DFT results

## tetragonal CaRh2GaGe (I4mm), silicon substitutional on gallium (SiGa), site fraction 1/5
GGA-PBEsol results
density of states within about 0.4 eV of the Fermi level: 0.391 states/eV per atom

## orthorhombic VCr5(010) surface (Cmmm), thickness t = 18.0 Å
DFT-LDA results
work function: 4.45 eV